Calculated properties

orthorhombic TiNbSi₄ (space group F222, no. 22), Zr replacing Ti (Zr_Ti), 25% Zr-doped by DFT (LDA) -> density of electronic states g(E) within roughly 0.4 eV on either side of the Fermi level 0.270 states/eV per atom
monoclinic W₂MoS₃Se₃ (space group Cm, no. 8) by DFT (LDA) -> hole effective mass (harmonic mean over directions) 0.735 mₑ
orthorhombic ordered Sn₀.₅Si₀.₅O₂ (space group Cmmm, no. 65) by DFT (LDA) -> computed bandgap energy 2.36 eV
B2 IrAl (space group Pm-3m), (110) surface, 6.3 Å film by DFT-PBE -> electron work function 4.89 eV
monoclinic CrMnAlSb (001) (space group P2₁, no. 4), 5.0 Å thick by optB88-vdW -> total magnetic moment per atom 1.65 μ_B/atom
trigonal WSSe (space group P-3m1, no. 164), atomically thin sheet, 2L by DFT-r2SCAN -> valence band maximum below the vacuum level 4.72 eV
hexagonal FeTe (space group P63/mmc), (11-20) surface, 6.0 Å film by DFT-PBEsol -> E_surf 0.96 J m⁻²
rock-salt PbSe (110), 8.6 Å thick by r2SCAN+rVV10 -> CBM depth below vacuum 3.52 eV; vs observed: PbSe (Fm-3m): electron affinity = 4.2 eV
monoclinic ordered Cd₀.₇₅Zn₀.₂₅S₀.₅Se₀.₅ (010) (space group Cm, no. 8), 6.3 Å thick by DFT-PBE -> average nearest-neighbor distance ⟨dNN⟩ 2.455 Å, height difference between the highest and lowest nuclei in the film 4.652 Å, smallest interatomic separation 2.327 Å
monoclinic PdNiSi₂ (space group P2₁/m, no. 11) by MACE-MPA-0 (machine-learned potential) -> bulk modulus K 158 GPa
rhombohedral ordered Zr₀.₅Ti₀.₅C (space group R-3m, no. 166), neutral Zr vacancy (V_Zr), 28-atom simulation cell by DFT-PBEsol -> density of electronic states g(E) within roughly 0.4 eV on either side of the Fermi level 0.293 states/eV per atom
tetragonal Y₂InCu (space group P4/mmm, no. 123) by SevenNet-l3i5 (machine-learned potential) -> average volume per atom 24.5 Å³ per atom